{"formula": "Fe3Co2Ni7", "sg": "#25", "case": "(001)-plane biaxial strain: +2.4%", "xc": "EAM (force field)", "strain-induced change in total energy [meV atom⁻¹]": 4.375, "average in-plane stress (σxx + σyy)/2 (tensile > 0) [GPa]": 2.240}
{"formula": "BaPbZr2O6", "sg": "#25", "case": "(001)-plane biaxial strain: -3%", "xc": "PBEsol", "strain-induced change in total energy [meV atom⁻¹]": 21.67, "average in-plane stress (σxx + σyy)/2 (tensile > 0) [GPa]": -7.286}
{"formula": "Nb2Se3", "sg": "#11", "case": "(001) plane strained biaxially by -1.5%, remaining dimensions unchanged", "xc": "SevenNet-0 (machine-learned potential)", "strain-induced change in total energy [meV atom⁻¹]": 4.747, "average in-plane stress (σxx + σyy)/2 (tensile > 0) [GPa]": -2.582}
{"formula": "CdZnSSe", "sg": "#156", "case": "(0001)-plane biaxial strain: -1.2%", "xc": "PBE", "strain-induced change in total energy [meV atom⁻¹]": 2.576, "average in-plane stress (σxx + σyy)/2 (tensile > 0) [GPa]": -1.248}
{"formula": "β-Si3N4", "sg": "P63/m", "case": "+2% uniaxial strain along [0001]", "xc": "GFN1-xTB (tight binding)", "strain-induced change in total energy [meV atom⁻¹]": 4.441, "σ (uniaxial, tension positive) [GPa]": 6.216}
{"formula": "zinc-blende CdS", "sg": "F-43m", "case": "+1% uniaxial strain along [001]", "xc": "PBE+D3", "strain-induced change in total energy [meV atom⁻¹]": 0.208, "σ (uniaxial, tension positive) [GPa]": 0.265}
{"formula": "PdNiSi2", "sg": "#11", "case": "(001)-plane biaxial strain: +0.75%", "xc": "PET-MAD-S 1.6 (machine-learned potential)", "strain-induced change in total energy [meV atom⁻¹]": 1.095, "average in-plane stress (σxx + σyy)/2 (tensile > 0) [GPa]": 1.729}
{"formula": "InGa2AlO6", "sg": "#8", "case": "(010)-plane biaxial strain: -0.75%", "xc": "PBEsol", "strain-induced change in total energy [meV atom⁻¹]": 1.463, "average in-plane stress (σxx + σyy)/2 (tensile > 0) [GPa]": -2.480}
{"formula": "14H-silicon carbide", "case": "(0001)-plane biaxial strain: +2%", "xc": "Tersoff (force field)", "strain-induced change in total energy [meV atom⁻¹]": 14.60, "average in-plane stress (σxx + σyy)/2 (tensile > 0) [GPa]": 11.19}
{"formula": "ordered Hf0.5Ti0.5O2", "sg": "#119", "case": "(001)-plane biaxial strain: +2.4%", "xc": "MACE-MPA-0 (machine-learned potential)", "strain-induced change in total energy [meV atom⁻¹]": 12.28, "average in-plane stress (σxx + σyy)/2 (tensile > 0) [GPa]": 6.197}
{"formula": "CsTlPb2F6", "sg": "R3", "case": "+0.5% biaxial strain in the (0001) plane", "xc": "PBE", "strain-induced change in total energy [meV atom⁻¹]": 0.067, "average in-plane stress (σxx + σyy)/2 (tensile > 0) [GPa]": 0.226}
{"formula": "scandium aluminate", "sg": "#8", "case": "(100)-plane biaxial strain: +2%", "xc": "SevenNet-l3i5+D3(BJ) (machine-learned potential)", "strain-induced change in total energy [meV atom⁻¹]": 3.753, "average in-plane stress (σxx + σyy)/2 (tensile > 0) [GPa]": 2.855}
{"formula": "WSSe", "case": "two-dimensional crystal, in-plane εxx = εyy = +2%", "xc": "PBE", "strain-induced change in total energy [meV atom⁻¹]": 11.13, "average in-plane stress (tensile positive) [N/m]": 2.938}
{"formula": "ordered Sb2Se1.5Te1.5", "case": "two-dimensional crystal, in-plane εxx = εyy = +3%", "xc": "PET-MAD-S 1.6 (machine-learned potential)", "strain-induced change in total energy [meV atom⁻¹]": 11.82, "average in-plane stress (tensile positive) [N/m]": 2.024}
{"formula": "LaZr3Si4", "sg": "#6", "case": "(001)-plane biaxial strain: -1.5%", "xc": "PET-MAD-S 1.6 (machine-learned potential)", "strain-induced change in total energy [meV atom⁻¹]": 5.502, "average in-plane stress (σxx + σyy)/2 (tensile > 0) [GPa]": -3.115}
{"formula": "Ti2V2Si3Ge", "sg": "#6", "case": "-1.2% uniaxial strain parallel to [100]", "xc": "MACE-MPA-0 (machine-learned potential)", "strain-induced change in total energy [meV atom⁻¹]": 1.758, "σ (uniaxial, tension positive) [GPa]": -3.333}
{"formula": "Ge2Si", "sg": "P3m1", "case": "+1% uniaxial strain along [11-20]", "xc": "GFN1-xTB (tight binding)", "strain-induced change in total energy [meV atom⁻¹]": 0.717, "σ (uniaxial, tension positive) [GPa]": 0.966}
{"formula": "ordered Sn0.25Ge0.75", "sg": "#164", "case": "(0001)-plane biaxial strain: +3%", "xc": "PET-OMAD-S (machine-learned potential)", "strain-induced change in total energy [meV atom⁻¹]": 15.20, "average in-plane stress (σxx + σyy)/2 (tensile > 0) [GPa]": 3.001}
{"formula": "BiInSe3", "case": "sheet, +3.6% uniaxial strain in its plane, at right angles to a shortest lattice vector", "xc": "SevenNet-0 (machine-learned potential)", "strain-induced change in total energy [meV atom⁻¹]": 3.696, "in-plane uniaxial stress (+ tensile, − compressive) [N/m]": 0.633}
{"formula": "GeSc2Te4", "sg": "#119", "case": "(001)-plane biaxial strain: +1.6%", "xc": "MACE-MPA-0 (machine-learned potential)", "strain-induced change in total energy [meV atom⁻¹]": 4.975, "average in-plane stress (σxx + σyy)/2 (tensile > 0) [GPa]": 1.622}
{"formula": "MgCu2SnTe4", "sg": "#82", "case": "-1.5% uniaxial deformation along [001], cell otherwise fixed", "xc": "PBEsol", "strain-induced change in total energy [meV atom⁻¹]": 1.480, "σ (uniaxial, tension positive) [GPa]": -0.971}
{"formula": "ordered Si0.5Ge0.5", "sg": "#186", "case": "(11-20)-plane biaxial strain: -3%", "xc": "Tersoff (force field)", "strain-induced change in total energy [meV atom⁻¹]": 23.09, "average in-plane stress (σxx + σyy)/2 (tensile > 0) [GPa]": -6.012}
{"formula": "Zn2Cd2SeTe3", "sg": "#160", "case": "(0001)-plane biaxial strain: -1.2%", "xc": "PBE", "strain-induced change in total energy [meV atom⁻¹]": 2.451, "average in-plane stress (σxx + σyy)/2 (tensile > 0) [GPa]": -0.970}
{"formula": "rutile-type silicon dioxide", "case": "+4.5% uniaxial deformation along [110], cell otherwise fixed", "xc": "PBEsol", "strain-induced change in total energy [meV atom⁻¹]": 25.73, "σ (uniaxial, tension positive) [GPa]": 22.16}